Within DFT (r2SCAN), LaRh9Y2 (space group R-3m, no. 166) is found to have a field gradient Vzz (La) of 8.63 ×10²¹ V/m², a field gradient's asymmetry (La) of 0.00, a quadrupole coupling size (La) of 43.0 MHz, a highest NQR line (La) of 9.21 MHz, a field gradient Vzz (Y) of 2.47 ×10²¹ V/m² and a field gradient's asymmetry (Y) of 0.00.
GdAlO3 (space group R-3c) was studied in DFT (r2SCAN), where its field gradient Vzz (Gd) equals 13.9 ×10²¹ V/m², its field gradient's asymmetry (Gd) equals 0.00, its quadrupole coupling size (Gd) equals 427 MHz, its highest NQR line (Gd) equals 214 MHz, its field gradient Vzz (Al) equals 0.28 ×10²¹ V/m² and its field gradient's asymmetry (Al) equals 0.00.
C15H17NO4 (space group P21) was studied in r2SCAN+rVV10, where its field gradient Vzz (N) equals -13.2 ×10²¹ V/m², its field gradient's asymmetry (N) equals 0.04, its quadrupole coupling size (N) equals 6.54 MHz and its highest NQR line (N) equals 4.98 MHz.
Within DFT (r2SCAN), F4K2OTe (space group Cmcm, no. 63) is found to have a field gradient Vzz (Te) of -83.9 ×10²¹ V/m², a field gradient's asymmetry (Te) of 0.01, a field gradient Vzz (O) of 12.6 ×10²¹ V/m², a field gradient's asymmetry (O) of 0.05, a quadrupole coupling size (O) of 7.79 MHz and a highest NQR line (O) of 2.34 MHz.